Calculated properties

ζ-Mn2N in Pbcn, transition: Néel
functional: r2SCAN fit to orders
Weiss temperature θ from a fit to spin-configuration energies: -1161 K

monoclinic Na2Mn2S3 in C2/c, transition: Néel
functional: r2SCAN fit to orders
Weiss temperature θ from a fit to spin-configuration energies: -1220 K